AsIn4P2Sb [R3m]
functional: DFT (PBE)
elastic tensor component C33: 95.03 GPa
elastic tensor component C44: 21.91 GPa
Poisson's ratio (Hill): 0.287
empirically estimated Vickers hardness: 3.658 GPa